CaLa2TiO6 (space group R3)
functional: r2SCAN meta-GGA
remark: doubtful
lowest optical phonon at the zone centre (negative if imaginary): 51.84 cm⁻¹
mean electronic relative permittivity: 4.741
long-wavelength refractive index (mean over directions): 2.178
birefringence (extraordinary less ordinary index): -0.054

Al2 In2 N3 P1 (space group P3m1)
functional: HSE06 hybrid DFT
computed band gap: 0.00 eV

K2NaZnF6 (space group I4/m)
functional: DFT (PBEsol)
lattice constant a: 5.848 Å
lattice constant c: 8.331 Å
density: 3.270 g/cm³
mean distance to the nearest neighbour: 2.138 Å

F4 H2 K2 Mg1 Zn1 (space group I4/mmm)
functional: r2SCAN meta-GGA
hole mass (harmonic mean over directions): 3.073 m_e
highest zone-centre vibration of the computed cell: 1757 cm⁻¹

Ag5 Al1 (space group P4/mmm), under 3 GPa
functional: DFT (PBEsol)
density of states within about 0.2 eV of the Fermi level: 0.282 states/eV per atom

Cs1 F5 Pb2 (space group I4/mmm), ε_[100] = -0.8%, uniaxial
functional: DFT (PBEsol)
energy relative to the unstrained cell: 0.289 meV/atom
uniaxial stress, positive in tension: -0.597 GPa

Al1 Ga3 P2 Sb2 (space group C2), (100)-plane biaxial strain: -2%
functional: r2SCAN meta-GGA
energy relative to the unstrained cell: 7.241 meV/atom
mean in-plane stress, positive in tension: -2.454 GPa

Ag1 Pd1 (space group Pmma)
functional: rSCAN
computed band gap: 0.00 eV

Mg3Ca (space group I4/mmm)
functional: r2SCAN meta-GGA
resistivity at 300 K: 10.8 μΩ cm

FeGa2Si (space group P63/mmc)
functional: PET-OMat-S (machine-learned potential)
lowest optical phonon at the zone centre (negative if imaginary): 89.91 cm⁻¹

Cd1 Ni1 Rh1 Tl1 (space group F-43m)
functional: r2SCAN meta-GGA
computed band gap: 0.00 eV

Fe1 Ta5 (space group P4/mmm)
functional: r2SCAN+SOC
density of states within about 0.2 eV of the Fermi level: 0.872 states/eV per atom
largest spin moment on one atom: 1.734 μB
largest orbital moment on one atom, in size: 0.063 μB